DFT results

Crystal	Symmetry	System	Method	Remark	Result	experiment
InAlPAs	P3m1	-	PBEsol	-	formation energy per atom -0.3 eV atom⁻¹	-
SiGe	Pmma	-	HSEsol	-	calculated VBM–CBM gap 0.9 eV	Si0.5Ge0.5 (alloy, amorphous): optical gap = 1.45 eV (film, hydrogenated a-Si,Ge:H, about 50 at.% Ge, glow discharge, Tauc plot)
Na₂Zn₃Te₄	P4̄3m	-	PBEsol	doubtful	direction-averaged optical dielectric constant 8.017	-
LaBN₂	P1̄	neutral boron self-interstitial, 24-atom simulation cell	RPBE+D3	-	cell spin magnetic moment 1 μB; largest local magnetic moment (spin contribution) 0.179 μB	-
Ti6CN5	P2/m	-	r2SCAN	-	lattice parameter a 5.213 Å; b-axis length 3.009 Å; c 7.365 Å; conventional-cell β 90.03 degrees	-
CoNiSi4	C2/m	(001) surface, 6.4 Å film	PBEsol	-	density of states N(E) averaged over approximately E_F ± 0.2 eV 0.415 states/eV per atom	-
ordered Sc₀.₅In₀.₅N	Pmmn	(010) surface plane, 6.9 Å thick film	PBEsol	-	surface energy γ 1.1 J m-2	-
TiMoN2	P-3m1	neutral B interstitial, 36-atom cell, from the pure elements	PBEsol	-	E_f 2.2 eV	-